Simulation summary

Task: estimate the r2SCAN+SOC result for Sr2CdSnCl8 in P2/m, No. 10.
Answer: bandgap (r2SCAN, SOC included) 3.48 eV

Task: estimate the r2SCAN+rVV10 result for La4InTe3 in I4/mmm, No. 139.
Answer: computed electronic band gap Eg with SOC included 0.00 eV

Q: What does DFT (r2SCAN) give for CaGa2O4 in Pna21, No. 33?
A: The second-order elastic constant C11 is 176 GPa, the second-order elastic constant C12 is 61.2 GPa, the second-order elastic constant C13 is 78.2 GPa, the second-order elastic constant C22 is 121 GPa, the second-order elastic constant C23 is 37.3 GPa and the second-order elastic constant C33 is 167 GPa.

Q: What does DFT (r2SCAN) give for RbSc(CO3)2 in C2/c, No. 15?
A: The energy separation between the two highest valence bands is 0.00 eV.